DFT results

InMg in C2/m was studied in r2SCAN, where its avg. NN distance at the In site (11 neighbors) equals 3.195 Å.